Simulation summary

formula	symmetry	method	result	measured
Mo$_2$CoNiPt$_3$	Cm, No. 8	r2SCAN meta-GGA	volume 14.0 Å³/atom	-
In2Al3N5	C2	r2SCAN meta-GGA	calculated band gap 2.24 eV	-
Mn$_2$CuBe$_7$Al$_2$	R$\bar{3}$m, No. 166	r2SCAN meta-GGA	volume 9.9 Å³/atom	-
TiRhAs	Pnma	r2SCAN+rVV10	energy of formation -0.98 eV/atom	-
BiFeO$_3$	R$\bar{3}$, No. 148	HSE06 hybrid DFT	largest atomic moment 3.69 μB; magnetisation 0.00 T; lead of parallel spins over the best other order -309 meV per magnetic atom	BiFeO3 (R3c): ordered moment = 3.8 μB (for Fe, approximate); BiFeO3 (rhombohedral, R3c): saturation magnetisation = 0.00616 T (film, weak ferromagnetism, from M-H loop)
PbMgCd$_4$O$_2$(OH)$_6$F$_4$	Pm, No. 6	r2SCAN+rVV10	density 5.73 g/cm³; energy above competing phases 20 meV/atom; cohesive energy 3.78 eV/atom	-
Cr3As	Pm-3n	r2SCAN meta-GGA	energy of formation 0.07 eV/atom	-
LiBaSr$_2$Sc$_2$GaAs$_2$O$_5$	Imma, No. 74	r2SCAN meta-GGA	net moment 0.00 μB/atom	-